Computed values

crystal & space group & case & theory & solar-weighted absorptance of a 200 nm layer from dynamical mean-field theory [%] \\
\hline
triclinic BiNiO$_3$ & - & double counting: following, bands: r2scan, kelvin: 600, wavelength: 633 & r2SCAN+DMFT at 600 K with no U on the anions & 90 \\
vanadium tungsten oxide (VWO$_4$) & P-1, No. 2 & double counting: following, bands: r2scan, kelvin: 600, wavelength: 633 & r2SCAN+DMFT at 600 K with no U on the anions & 74 \\